Task: estimate the r²SCAN and r²SCAN+rVV10 result for InTe (space group P-6m2).
Answer: optical dielectric constant 8.55, phonon contribution to the static permittivity 2.17, refractive index n 2.92, birefringence Δn 0.110, reflectivity below the band gap 0.240 and electronic polarizability 12.2 Å³ per formula unit

Task: estimate the DFT-HSE06 result for Cs2CdCr4O14·2H2O (space group P-1).
Answer: optical dielectric constant 2.82, refractive index n 1.68, birefringence Δn 0.085, reflectivity below the band gap 0.064 and electronic polarizability 38.1 Å³ per formula unit

Task: estimate the DFT-HSE06 result for La2MoO6 (space group P21/c, no. 14).
Answer: optical dielectric constant 4.26, refractive index n 2.06, birefringence Δn 0.074, reflectivity below the band gap 0.121 and electronic polarizability 16.8 Å³ per formula unit

Q: What does r²SCAN and HSE06 give for Tm6ReO12 (space group R-3, no. 148)?
A: The optical dielectric constant is 4.17, the phonon contribution to the static permittivity is 15.5, the refractive index n is 2.04, the birefringence Δn is 0.059, the reflectivity below the band gap is 0.117 and the electronic polarizability is 29.8 Å³ per formula unit.

Measurements on MnP2O6 (amorphous) find a refractive index of 1.577 (at 546.06 nm, melt-quenched glass).
Q: What does DFT-HSE06 give for manganese(II) metaphosphate (space group C2/c, no. 15)?
A: The optical dielectric constant is 2.57, the refractive index n is 1.60, the birefringence Δn is 0.020, the reflectivity below the band gap is 0.054 and the electronic polarizability is 9.37 Å³ per formula unit.

Task: estimate the DFT-HSE06 result for AgPd2F5 (space group C2/m, no. 12).
Answer: optical dielectric constant 3.23, refractive index n 1.80, birefringence Δn 0.070, reflectivity below the band gap 0.081 and electronic polarizability 11.7 Å³ per formula unit

Q: What does DFT-HSE06 give for lutetium hafnate (space group C2/m, no. 12)?
A: The optical dielectric constant is 3.29, the refractive index n is 1.81, the birefringence Δn is 0.060, the reflectivity below the band gap is 0.084 and the electronic polarizability is 17.7 Å³ per formula unit.

Q: What does r²SCAN+U and HSE06 give for CaCrP2O7 (space group P-1, no. 2)?
A: The optical dielectric constant is 2.79, the phonon contribution to the static permittivity is 4.48, the refractive index n is 1.67, the birefringence Δn is 0.029, the reflectivity below the band gap is 0.063 and the electronic polarizability is 11.9 Å³ per formula unit.

Task: estimate the DFT-HSE06 result for gallaborane (space group C2/c, no. 15).
Answer: optical dielectric constant 2.88, refractive index n 1.70, birefringence Δn 0.127, reflectivity below the band gap 0.067 and electronic polarizability 7.18 Å³ per formula unit

Q: What does DFT-HSE06 give for Sr2ErRuO6 (space group P21/c)?
A: The optical dielectric constant is 4.81, the refractive index n is 2.19, the birefringence Δn is 0.017, the reflectivity below the band gap is 0.140 and the electronic polarizability is 18.0 Å³ per formula unit.

Task: estimate the DFT-r2SCAN result for YNbPt2Sn2 (space group Pmn21).
Answer: optical dielectric constant 18.0, phonon contribution to the static permittivity 4.31, refractive index n 4.24, birefringence Δn 0.056, reflectivity below the band gap 0.382 and electronic polarizability 26.8 Å³ per formula unit

Q: What does DFT-r2SCAN give for Ca3VN3 (space group Cmcm, no. 63)?
A: The optical dielectric constant is 7.39, the phonon contribution to the static permittivity is 10.2, the refractive index n is 2.72, the birefringence Δn is 0.903, the reflectivity below the band gap is 0.214 and the electronic polarizability is 18.0 Å³ per formula unit.